{"compound": "elementary step Ru(acac)3* → Ru(acac)2* + acac* on Ru(10-15) with 1.2 acac nm⁻² preadsorbed", "system": "1.69 nm² cell, acac: acetylacetonate", "method": "harmonic transition-state theory on r²SCAN+rVV10//rev-vdW-DF2", "remark": "the same calculation in rev-vdW-DF2 missed its lab check on clean surfaces' barriers; the barrier may be far too high, as the path may not begin at the reactant's lowest pose; may be too fast, as any rise to the separated fragments isn't counted", "log10(k_f/s⁻¹) at 200 °C": 5.8, "log10(k_f/s⁻¹) at 300 °C": 7.2, "log10(k_f/s⁻¹) at 400 °C": 8.2, "log10 of the reactive sticking probability at 300 °C, assuming no blocking by the layer": 0.0}
{"compound": "diamond cubic Si", "space_group": "Fd-3m", "system": "B on Si's site next to interstitial Cr, charge +1, Cs but nearly C3v symmetry, local vibrational mode: the highest of 2", "method": "DFT (r2SCAN)", "kinetic energy distribution (KED) fraction for the B atom in the defect": 0.88, "fraction of the mode's kinetic energy on a Si atom 2.08 Å from the defect's B atom": 0.09, "angle of the mode eigenvector to a ⟨111⟩ axis at the defect's boron atom [°]": 3}
{"compound": "amorphous ternary oxide containing gallium and zinc in a mole ratio of 5 to 1", "system": "O atom (bonded to 1 Ga and 2 Zn; 2.28 Å from the defect) at interstitial H (charge -1; as a hydroxyl; nearest metals Ga at 2.4 Å, Ga at 2.5 Å, Ga at 2.5 Å, Ga at 2.7 Å and Ga at 2.9 Å)", "method": "DFT (r2SCAN)", "remark": "not checked against measurements; a learned potential made the glass; metals trap two of the electrons; includes a lasting rearrangement of the glass; without the cell's charged background, about 0.2 eV higher per unit of positive charge; with the core hole its sign may differ", "ΔE_B(O 1s, initial state) with respect to the pristine-film O average [eV]": -0.58, "initial-state O 1s core-level binding energy shift relative to the same atom in the defect-free structure [eV]": -0.16}
{"compound": "silicon(IV) oxide (SiO₂)", "system": "Si primary knock-on atom (PKA), α-quartz lattice, CN = 4 (O), N_atoms = 180, T = 0 K, angle of recoil to [0001] ≈ 3°, to an outward bond vector = 42°, impact parameter b = 0.9 Å for O at 4.3 Å along the recoil direction, E_PKA = 46.9 eV, single run", "method": "DFT (r2SCAN)", "remark": "not checked against measurements", "stored energy E_stored of the displacement damage after structural relaxation [eV]": 17.69}
{"compound": "interstitial F in amorphous In-Ga-Zn oxide (In:Ga:Zn = 1:4:1)", "system": "charge -1, as a fluoride ion, with F bonded to Ga at 1.94 Å, Ga at 2.19 Å, In at 2.22 Å", "method": "DFT (r2SCAN)", "remark": "a learned potential made the glass", "harmonic wavenumber of the highest localised defect vibration (host immobilised) [cm⁻¹]": 432, "QTAIM charge of that F atom [e]": -0.81}
{"compound": "Ir", "space_group": "Fm-3m", "system": "adsorbed atomic F on the (111) surface, unreconstructed, with the B step (close-packed, with a triangular microfacet), on the vicinal (332) surface with terraces 12.5 Å wide, one F per 8.1 Å of step, with F at the step, bonded to 1 Ir of the step's edge", "method": "r²SCAN+rVV10 on rescaled PBEsol geometries", "remark": "not checked against measurements", "ΔE vs. lowest-energy terrace site [eV]": -0.50}
{"compound": "tetragonal iridium(IV) oxide (IrO₂)", "space_group": "P4₂/mnm", "system": "Li diffusion by exchange with a vacancy, Ir-site species + V_Ir pair, chemical-potential range cut off by elemental precipitation or spontaneous vacancies, stability against other compounds not imposed", "method": "PBEsol on r²SCAN geometries", "remark": "the same calculation in r2SCAN missed its lab check; a structure wasn't relaxed in its final electronic state; diffusion in real samples may be far faster", "activation energy of diffusion with equilibrium vacancies, Ir-rich [eV]": 7.32, "activation energy of diffusion with equilibrium vacancies, O-rich [eV]": 4.67}
{"compound": "the gas-phase protolysis RhF6 + CH3SH → Rh(CH3S)F5 + HF", "method": "r²SCAN-D4//ωB97X-D3(BJ)", "remark": "the same calculation in ωB97M-V missed its lab check on activation energies; DFT didn't confirm the whole path", "enthalpy of TS 2 of 2 at 298 K relative to the separated reactants, quartet surface [kJ/mol]": -108.9}
{"compound": "tetragonal moly disilicide (MoSi₂)", "space_group": "I4/mmm", "system": "Be diffusion by exchange with a vacancy, replacing silicon, with a silicon-site vacancy as its partner", "method": "PBEsol on r²SCAN geometries", "remark": "not checked against measurements; activation energies built on it missed their lab check", "barrier to migration parallel to the (001) plane [eV]": 0.55, "upper bound on the migration barrier for three-dimensional diffusion [eV]": 1.54, "highest transition-state energy among the impurity hops, referenced to the ground-state impurity–vacancy complex [eV]": 0.55}
{"compound": "BN", "space_group": "F-43m", "system": "Cu on B's site, charge +1, spin 3/2, about Td symmetry, nucleus: B with 4 N at 1.56 to 1.57 Å, 3.62 Å from the atom with the most spin, mean of 6 alike", "method": "r²SCAN on HSE06 geometries", "remark": "in a test radical the isotropic part was over 25% off the all-electron value", "¹¹B Fermi contact term A_iso [MHz]": -0.46, "axial part b of the boron-11 hyperfine tensor (where A∥ = a + 2b) [MHz]": 0.34}
{"compound": "zinc-blende GaAs", "space_group": "F-43m", "system": "Zn migration by the vacancy mechanism, path: the lowest for long-range travel, on Ga's site, paired with a vacancy of Ga, charge -4", "method": "DFT (r2SCAN)", "remark": "the pair may not be bound", "migration energy [eV]": 2.02}
{"compound": "bare m-HfO₂(-111) surface", "system": "surface Hf atom (bonded to 6 O, and to C of the adsorbate; 1.1 Å below the adsorbate-free surface's top heavy atom) beside intact adsorbed CO, adsorbed at an areal density of 0.76/nm²", "method": "r²SCAN+rVV10", "shortest Hf–O bond length [Å]": 2.05, "longest Hf-O bond distance [Å]": 2.27, "distance from surface Hf to the bonded C atom of the adsorbate [Å]": 2.50}
{"compound": "RuAl(110) slab with one Ir atom substituted at the Al site 4.2 Å below its Al/Ru-terminated surface", "method": "BEEF-vdW on rescaled rev-vdW-DF2 geometries", "remark": "the same calculation in rev-vdW-DF2 missed its lab check on pure metals", "substitutional formation energy E_form (Ir supplied by solid iridium, Al removed to solid aluminum) [eV]": 2.10}
{"compound": "a-Al₂O₃ on a-InGaZn₄O₇", "system": "O atom (bonded to 1 H at 0.97 Å, 3 Zn at 2.07 to 2.27 Å and 1 In at 2.39 Å; bonded to the added H; 7.0 Å into the amorphous InGaZn4O7 from the interface) at N on O's site with added H (charge +5; spin moment 1 μB; 6.7 Å into the amorphous InGaZn4O7 from the interface) in a stack", "method": "HSE06 ΔSCF", "remark": "atoms' shifts narrowly missed their lab check; one small model of the interface; the mean of any spin-split line; includes a wider rearrangement of the stack; an unsure alignment; atoms move off their sites", "oxygen 1s binding energy minus its average over the interior of the amorphous InGaZn₄O₇ lacking the defect [eV]": 2.17}
{"compound": "AlF3", "system": "recoiling F atom, α-AlF3 structure, bonded to 2 Al, 176-atom cell at 0 K, kicked along [0.76 0.24 -1 0.91], 28° from pointing at a bonded neighbour, on a line that passes 0.7 Å from the F atom 5.0 Å ahead, one trajectory after a recoil of 46.9 eV", "method": "r²SCAN molecular dynamics", "PKA kinetic energy at t = 3.1 fs [eV]": 39.67, "PKA kinetic energy at t = 4.15 fs [eV]": 32.52, "PKA kinetic energy at t = 6.46 fs [eV]": 20.96, "PKA kinetic energy at t = 9.32 fs [eV]": 11.51, "PKA kinetic energy at t = 13.88 fs [eV]": 6.49, "PKA kinetic energy at t = 20.44 fs [eV]": 6.17}
{"compound": "oxygen atom transfer between Pt(PF₃)₃ and N₂O to give PtO(PF₃)₃ and N₂ in the gas phase", "method": "PBE0-D3(BJ)//ωB97X-D3(BJ)", "remark": "the same calculation in ωB97M-V missed its lab check on activation energies; strong spin-orbit coupling is left out; a far lower saddle may exist", "H(TS) − H(separated reactants) at 298 K for triplet step 1 of 2 [kJ/mol]": 257.0}
{"compound": "4H-SiC", "space_group": "P63mc", "system": "Ge on Si's site next to vanadium (V, which isn't a vacancy) on Si's site, 4H polytype, charge +1, on the Si site with 4 C at 1.89 to 1.90 Å and the Si site with 4 C at 1.88 to 1.89 Å, atom: Ge with 4 C at 1.95 to 1.99 Å, part of the defect", "method": "PBEsol ΔSCF on r²SCAN geometries", "remark": "such values missed their lab check", "Ge 2p core-level binding energy shift relative to substitutional Ge on the Si site in charge state 0 [eV]": 0.45}
{"compound": "single In atom adsorbed at an A-type, square-microfaceted step of Ag(111)", "method": "r²SCAN+rVV10", "distance to the nearest Ag atom at the step's foot [Å]": 2.87, "Bader charge at the foot of the step [e]": 0.34, "magnitude of the Hirshfeld-partitioned spin moment at the step foot [Bohr magnetons]": 0.00}
{"compound": "zinc-blende CdTe", "space_group": "F-43m", "system": "Mo on Cd's site, net spin 3 μB at charge +1 and 4 μB at charge 0", "method": "DFT (r2SCAN)", "remark": "such values missed their lab check", "energy released on relaxing charge state +1 from the equilibrium geometry of charge state 0 to its own [eV]": 0.28, "Huang–Rhys factor on the q = +1 potential energy surface, starting from the q = 0 structure": 35, "effective mode energy in charge state +1, one-dimensional +1/0 configuration coordinate [meV]": 7, "energy released on relaxing charge state 0 from the equilibrium geometry of charge state +1 to its own [eV]": 0.26, "Huang–Rhys factor on the q = 0 potential energy surface, starting from the q = +1 structure": 32, "effective mode energy in charge state 0, one-dimensional +1/0 configuration coordinate [meV]": 7}
{"compound": "amorphous ternary oxide containing indium and gallium in a mole ratio of 1 to 2", "system": "Ga atom (bonded to 5 O and 1 H; to 5 O without the defect; 1.87 Å from the defect) at interstitial H (charge -1; as H on metal; nearest metals Ga at 1.7 Å, Ga at 1.9 Å, In at 3.3 Å, Ga at 3.4 Å and Ga at 3.4 Å)", "method": "DFT (r2SCAN)", "remark": "such values missed their lab check; a learned potential made the glass; usually not the lowest form at this charge", "⁷¹Ga quadrupole coupling C_Q (eQV_zz/h) [MHz]": -11.4, "EFG tensor asymmetry": 0.09}
{"compound": "reaction Ni(acac)2* → Ni(acac)* + acac* on Ni/Si-terminated NiSi(111) precovered with 5.2 Cl per nm²", "system": "1.54 nm² cell, acac: acetylacetonate", "method": "r²SCAN+rVV10//rev-vdW-DF2", "remark": "the same calculation in rev-vdW-DF2 missed its lab check on clean surfaces' barriers; the layer rearranges into a higher form than its reference, and a lower one may exist; the search may have missed a lower arrangement of the layer; a lower path may have been missed; any barrier to entering the layer is left out; the saddle is mainly another motion than the bond's breaking; DFT didn't follow the whole path", "transition-state level on the energy profile, with the gas-phase reactant as zero [eV]": -1.18}
{"compound": "zinc-blende Si₀.₅Ge₀.₅", "system": "nearest-neighbor B_Ge–Fᵢ pair, an ordered alloy, charge -1, spin 1/2, about Cs symmetry, nucleus: Si with 4 Ge at 2.35 to 2.40 Å, 2.35 Å from the atom with the most spin", "method": "PBEsol on HSE06 geometries", "remark": "this charge is never the stable one; probably depends on the cell's size; the isotropic part lacks core polarization", "A_iso(²⁹Si) [MHz]": -49.6, "axial component b of the ²⁹Si hyperfine tensor (A∥ = a + 2b) [MHz]": -1.23}
{"compound": "InAlP2", "space_group": "P-4m2", "system": "interstitial Ru", "method": "G0W0@r²SCAN + r²SCAN relaxation energies", "remark": "a lower state may be missing; less sure for a partly filled d or f shell; a charge may not be stable; not converged with the cell's size; not checked against measurements", "charge-state transition level (−2/−1) referenced to the VBM [eV]": 2.17}
{"compound": "gaseous Pt(allyl)2", "system": "name: bis(allyl)platinum", "method": "G0W0@ωB97X-D3(BJ)//ωB97X-D3(BJ)", "remark": "not checked against measurements", "binding energy of occupied level 13, counted from the highest, with levels of like energy grouped [eV]": 18.6, "binding energy of occupied level 14, counted from the highest, with levels of like energy grouped [eV]": 21.7, "binding energy of occupied level 15, counted from the highest, with levels of like energy grouped [eV]": 25.3}
{"compound": "clean Mo(110)", "system": "band of the antisymmetric C-H stretch of CH3 bonded to N (2 modes per cell) at the reacting site after the step NMe2* → NMe* + CH3* (earlier: NMe2 is adsorbed alone), computational cell 1.1 nm² in area", "method": "DFT-PBEsol", "remark": "such values missed their lab check in r2SCAN+rVV10; the product may have lower forms", "intensity-weighted ⟨ν̃_harm⟩ [cm⁻¹]": 2980}
{"compound": "a single Mo adatom on Cu(100) with Cr in a quarter of its top layer", "method": "DFT-PBEsol", "remark": "the same calculation in r2SCAN+rVV10 missed its lab check on metal adatoms; functionals disagree on its spin; the added element's arrangement is assumed", "E_b of the adatom relative to the free atom (negative = bound) [eV]": -4.783}
{"compound": "amorphous ternary oxide containing gallium and zinc in a mole ratio of 2 to 1", "system": "O atom (bonded to 3 Ga; 2.70 Å from the defect) at an O vacancy (charge +2; the missing O was bonded to 2 Ga and 1 Zn; nearest metals Ga at 1.9 Å, Ga at 2.1 Å, Zn at 2.5 Å, Ga at 3.4 Å and Ga at 3.5 Å)", "method": "DFT (r2SCAN)", "remark": "such values missed their lab check; a learned potential made the glass", "C_Q(¹⁷O) [MHz]": 4.16, "EFG tensor asymmetry": 0.69}
{"compound": "amorphous multicomponent oxide with In, Ga and Zn cations in a mole ratio of 2:3:1", "system": "O atom (bonded to 3 Ga; 2.97 Å from the defect) at an O vacancy (charge 0; the missing O was bonded to 2 In and 2 Ga; nearest metals Ga at 1.6 Å, In at 2.0 Å, In at 2.2 Å, Ga at 2.2 Å and Zn at 3.5 Å)", "method": "DFT (r2SCAN)", "remark": "not checked against measurements; a learned potential made the glass; with the core hole its sign may differ", "ΔE_B(O 1s, initial state) with respect to the pristine-film O average [eV]": -0.80, "initial-state O 1s core-level binding energy shift relative to the same atom in the defect-free structure [eV]": 0.11}
{"compound": "amorphous multicomponent oxide with In, Ga and Zn cations in a mole ratio of 1:2:1", "system": "O atom (bonded to 1 In, 1 Ga and 1 Zn; 2.66 Å from the defect) at interstitial H (charge +1; as a hydroxyl; nearest metals Ga at 2.4 Å, Zn at 2.6 Å, Ga at 2.7 Å, Ga at 3.3 Å and In at 3.4 Å)", "method": "DFT (r2SCAN)", "remark": "not checked against measurements; a learned potential made the glass; without the cell's charged background, about 0.2 eV higher per unit of positive charge; with the core hole its sign may differ", "ΔE_B(O 1s, initial state) with respect to the pristine-film O average [eV]": 0.55, "initial-state O 1s core-level binding energy shift relative to the same atom in the defect-free structure [eV]": 0.30}
{"compound": "gaseous Al(NEtMe2)", "system": "name: (ethyldimethylamine)aluminium", "method": "binary-encounter-Bethe (BEB) theory on G0W0 levels//ωB97X-D3(BJ)", "remark": "this method missed its lab check", "peak electron-impact total ionization cross section (TICS) [Å²]": 19.4}
{"compound": "Sc+Mo co-substituted Hf₀.₅Zr₀.₅O₂ with the tetragonal P42/nmc structure (cation-site fractions: 12.5% Sc, 6.25% Mo)", "system": "fully relaxed, single Hf₁₃Zr₁₃Sc₄Mo₂O₆₄ SQS", "method": "r²SCAN+rVV10", "ECN(Sc)": 6.7, "average first-shell bond length of Sc [Å]": 2.174, "ECN(Hf)": 6.6, "average first-shell bond length of Hf [Å]": 2.134, "ECN(Zr)": 6.8, "average first-shell bond length of Zr [Å]": 2.155}
{"compound": "the reaction Al(C2H5)* → Al* + C2H5* on Al/Cu-terminated η2-CuAl(001) (axes b < c < a)", "method": "RPBE//rev-vdW-DF2", "remark": "this method puts whole depositions too far uphill", "reaction energy with each species adsorbed separately [eV]": 0.00}